Compound	Symmetry	Case	Method	Remark	Result
m-HfO$_{2}$	-	Li–Ba complex (Li$_{\mathrm{i}}$–Ba$_{\mathrm{Hf}}$), charge 0, spin 1/2, about C1 symmetry, nucleus: O with 1 Li at 1.96 Å, 2 Hf at 2.00 to 2.09 Å, 1 O at 2.06 Å and 1 Ba at 2.51 Å, 2.06 Å from the atom with the most spin	r2SCAN on HSE06 geometries	this charge is never the stable one	quadrupole coupling eQVzz/h of ¹⁷O -4.65 MHz; net spin on the atom (in its Voronoi cell) 0.357 electrons
monoclinic ZrO2	P21/c	Mg on Zr's site next to Si on Zr's site, charge -1, spin 1/2, about C1 symmetry, nucleus: O with 3 Zr at 2.06 to 2.18 Å, 2.51 Å from the atom with the most spin	DD-PBE0 on HSE06 geometries	this charge is never the stable one; the sign means little, as η is near 1	quadrupole coupling eQVzz/h of ¹⁷O -1.06 MHz
alpha-Al$_{2}$O$_{3}$	-	Cr substitutional on Al (Cr$_{\mathrm{Al}}$), charge +1, spin 1, about C1 symmetry, nucleus: O with 1 Cr at 1.87 Å and 3 Al at 1.88 to 2.01 Å, 1.87 Å from the atom with the most spin	r2SCAN on HSE06 geometries	-	quadrupole coupling eQVzz/h of ¹⁷O -2.72 MHz; net spin on the atom (in its Voronoi cell) 0.024 electrons